First-principles data

At the TASK level, an Al vacancy near the SiO₂/polar-Al₀.₂₅Ga₀.₇₅N interfaces (depth 3.1 Å into Al₀.₂₅Ga₀.₇₅N from interface 1 (metal-face Al₀.₂₅Ga₀.₇₅N(0001)/SiO₂ interface), bonded to 4 N) (remark: one site in one model; the same calculation in HSE06 missed its lab check) shows a thermodynamic charge-state transition energy (0/-1) from the valence band top of Al₀.₂₅Ga₀.₇₅N of 0.44 eV. At the HSE06 level, interstitial hydrogen close to the interface between Al₂O₃ and Al₀.₂₅Ga₀.₇₅N(0001) (5.0 Å into the Al0.25Ga0.75N from interface 2, the N face, (000-1), of Al0.25Ga0.75N against Al2O3, bonded to 1 N at charge +1, bonded to 2 Al + 1 Ga at charge -1) (remark: one site in one model; a metastable level; this method missed its lab check) shows a thermodynamic charge-state transition energy (0/-1) from the valence band top of Al₀.₂₅Ga₀.₇₅N of 1.91 eV, an EC − Et (0/-1, Al₀.₂₅Ga₀.₇₅N) of 1.80 eV, a (0/-1) charge transition level above the a-Al₂O₃ VBM of 2.95 eV and an E_CBM(a-Al₂O₃) − ε(0/-1) of 2.48 eV.